Simulation summary

alpha-quartz SiO2 in P3221, Sc substituting for Si (ScSi), charge +1, spin 1, about C1 symmetry, nucleus: O with 1 Si at 1.66 Å, with the most spin; HSE (remark: a lower, rearranged state exists); p contribution to the site's PAW-sphere spin magnetisation 0.747 electrons
beta-Si3N4 in P63/m, complex formed by C substituting for Si and the Si vacancy (CSi–VSi), charge 0, spin 1, about C1 symmetry, nucleus: N with 2 Si at 1.70 to 1.72 Å, with the most spin; HSE (remark: the ground state is unsure); p contribution to the site's PAW-sphere spin magnetisation 0.498 electrons
monoclinic HfO2 in P21/c, complex formed by C substituting for O and F in an interstitial position (C(O)–F(i)), charge 0, spin 1/2, on the O site with 3 Hf at a mean 2.08 Å, about C1 symmetry, nucleus: O with 3 Hf at 2.02 to 2.11 Å, 2.69 Å from the atom with the most spin; HSE (remark: a lower, rearranged state exists); p contribution to the site's PAW-sphere spin magnetisation 0.012 electrons
alpha-Al2O3 in R-3c, Sb on Al's site, charge -1, spin 1/2, about C3 symmetry, nucleus: O with 3 Al at 1.80 to 1.90 Å, 2.61 Å from the atom with the most spin, mean of 3 alike; HSE; p contribution to the site's PAW-sphere spin magnetisation 0.033 electrons